Simulation summary

Compound & Case & Method & Remark & Quadrupole coupling C_Q of ¹⁷O [MHz] \\
\hline
amorphous indium gallium zinc oxide with an atomic ratio of In:Ga:Zn = 1:3:6 & O atom (bonded to 1 Ga and 3 Zn; 3.21 Å from the defect) at interstitial H (charge -1; as H on metal; nearest metals Zn at 1.7 Å, Zn at 1.7 Å, Ga at 2.6 Å, Zn at 2.7 Å and Ga at 3.0 Å) & HSE06 on r²SCAN geometries & such values missed their lab check; a learned potential made the glass; usually not the lowest form at this charge & 2.46 \\